## Bi2Ca2SrBaO (I4mm), same cell size and shape as BaSrCa2Sb2O
AK13 results
hole mass (harmonic mean over directions): 0.322 m_e

## LiRb2NF6 (Fm-3m)
r2SCAN results
energy of formation: -1.70 eV per atom

## MoLa2MgO6 (R-3)
LAK results
theoretical band gap: 0.00 eV

## Bi2Sb2SeTe5 (Cm), +3% shear deformation between [100] and [010]
HSE06@PBE results
theoretical band gap: 0.53 eV